Simulation summary

We ran SCAN on a neutral Al interstitial in ScAlN2 (R3m) (28-atom cell) and found that its net μ_spin per cell is 0.925 μB and its largest atomic spin magnetic moment is 0.203 μB.

When the Bi_Se defect in Li4BaSe2I2 (P4/mmm, tetragonal) (1/8 substitution) is calculated with PBE, the net μ_spin per cell is 1 μB and the largest atomic spin magnetic moment is 0.241 μB.

We ran r2SCAN0 on the F_O defect (next to 2 Hf) in HZO (HfZrO4) (P-4m2, tetragonal) (doped with 25% fluorine) (remark: doubtful) and found that its net μ_spin per cell is 0.496 μB and its largest atomic spin magnetic moment is 0.358 μB.

When the Pb_Bi defect in a sheet of GeBiInTe4 (+1% in-plane biaxial strain, 1 in 4 substituted) is calculated with r2SCAN+rVV10 (remark: doubtful: the moment doesn't fit the electron count, so bands are partly filled on this k-mesh), the net μ_spin per cell is 0.554 μB and the largest atomic spin magnetic moment is 0.043 μB.

When the Ag_Zn defect (site 3 of 3) in MgZn2O3 (Pmm2, orthorhombic) (doped with 6.25% silver) is calculated with PBE+D4, the net μ_spin per cell is 1 μB and the largest atomic spin magnetic moment is 0.272 μB.

When a neutral Zn-on-In antisite in spinel ZnIn2O4 (Fd-3m) (28-atom cell) is calculated with r2SCAN, the net μ_spin per cell is 1 μB and the largest atomic spin magnetic moment is 0.122 μB.

When the Sc_W defect in WMoS4 (P-6m2, hexagonal) (1/4 substitution) is calculated with PBE+D3(BJ) (remark: doubtful: the moment doesn't fit the electron count, so bands are partly filled on this k-mesh), the net μ_spin per cell is 1.302 μB and the largest atomic spin magnetic moment is 0.209 μB.

We ran PBEsol on P substituting for O (next to 1 Cd, 2 Mg and 1 Zn) in MgCdZn2O4 (Pm) (1 in 16) and found that its net μ_spin per cell is 1 μB and its largest atomic spin magnetic moment is 0.227 μB.

We ran PBEsol+D3 on the Cl_S defect (site 1 of 4) in InGa3S4 (P3m1, trigonal) (1/16 substitution) (remark: doubtful: the moment doesn't fit the electron count, so bands are partly filled on this k-mesh) and found that its net μ_spin per cell is 0.556 μB and its largest atomic spin magnetic moment is 0.046 μB.

When the C_N defect (site 4 of 8) in GeSi2N4 (Pm, monoclinic) (doped with 6.25% carbon) is calculated with PW91, the net μ_spin per cell is 1 μB and the largest atomic spin magnetic moment is 0.230 μB.

We ran PBE on the Sb_Sn defect in 2H-tin disulfide (1-in-9 doping, with -1.2% equibiaxial strain parallel to (0001)) (remark: doubtful) and found that its net μ_spin per cell is 0.307 μB and its largest atomic spin magnetic moment is 0.042 μB.

When the neutral As_i defect in InGaAs2 (P3m1, trigonal) (36 atoms per supercell) is calculated with PBEsol (remark: doubtful), the net μ_spin per cell is 0.250 μB and the largest atomic spin magnetic moment is 0.033 μB.

We ran LDA on the neutral V_C defect in BaC2N2S2 (C2/c, monoclinic) (28 atoms per supercell) and found that its net μ_spin per cell is 2 μB and its largest atomic spin magnetic moment is 0.941 μB.

When Sb substituting for Si (site 1 of 3) in 6H-SiC (P63mc) (16.7% Sb) is calculated with SCAN, the net μ_spin per cell is 1 μB and the largest atomic spin magnetic moment is 0.254 μB.

We ran r2SCAN on Ti substituting for Al (site 1 of 2) in ScInAl2O6 (R3) (1 in 8) (remark: doubtful) and found that its net μ_spin per cell is 1 μB.

We ran r2SCAN on the Ge_Sb defect in PbSb2O6-type calcium metaantimonate (1/16 substitution) and found that its net μ_spin per cell is 1 μB and its largest atomic spin magnetic moment is 0.127 μB.

When the Cl_S defect in Ga2SeS (P-6m2, hexagonal) (1/8 substitution) is calculated with LDA (remark: doubtful: the moment doesn't fit the electron count, so bands are partly filled on this k-mesh), the net μ_spin per cell is 0.657 μB and the largest atomic spin magnetic moment is 0.037 μB.

When the B_Ge defect (next to 2 S and 2 Se) in Ge2SSe3 (C2, monoclinic) (1/12 substitution) is calculated with r2SCAN, the net μ_spin per cell is 0.949 μB and the largest atomic spin magnetic moment is 0.144 μB.

When a neutral O vacancy (site 3 of 3) in CuV2O6 (P-1) (36-atom cell) is calculated with PBEsol+U, the net μ_spin per cell is 2 μB and the largest atomic spin magnetic moment is 0.516 μB.

We ran PBE+U on the neutral Cu_i defect in H6AlO4Cl (C2/c, monoclinic) (48 atoms per supercell) and found that its net μ_spin per cell is 1 μB and its largest atomic spin magnetic moment is 0.178 μB.

When the Sn_Sb defect in sodium orthoantimonate (Na3SbO4) (P-43n, cubic) (1/4 substitution) is calculated with PBEsol, the net μ_spin per cell is 1 μB and the largest atomic spin magnetic moment is 0.161 μB.

We ran revPBE+D3(BJ) on the neutral Sb_Al defect (next to 2 P and 2 Sb) in Al4P3Sb (Amm2, orthorhombic) (32 atoms per supercell) (remark: doubtful) and found that its net μ_spin per cell is 0.385 μB and its largest atomic spin magnetic moment is 0.080 μB.

When the Cu_Zn defect (next to 3 S and 1 Se) in Zn2SSe (P3m1, trigonal) (1-in-18 doping, with +3% equibiaxial strain parallel to (0001)) is calculated with PW91 (remark: doubtful), the net μ_spin per cell is 0.299 μB and the largest atomic spin magnetic moment is 0.123 μB.

We ran PBEsol+D3(BJ) on the neutral V_K defect in KAgGeF6 (F-43m, cubic) (36 atoms per supercell) (remark: doubtful) and found that its net μ_spin per cell is 0.001 μB and its largest atomic spin magnetic moment is 0.000 μB.